monoclinic HfO$_{2}$ (P2$_{1}$/c), interstitial gold (Au$_{\mathrm{i}}$), charge +2, spin 1/2, about Ci symmetry, nucleus: Hf with 7 O at 2.02 to 2.26 Å and 1 Au at 2.61 Å, 2.61 Å from the atom with the most spin, mean of 2 alike | HSE06 (remark: hardly checked against measurements for such a metal; this charge is never the stable one; the isotropic part lacks core polarization) | A$_{iso}$(¹⁷⁷Hf): -8.93 MHz | ¹⁷⁷Hf anisotropic hyperfine parameter b (A∥ = a + 2b): -0.59 MHz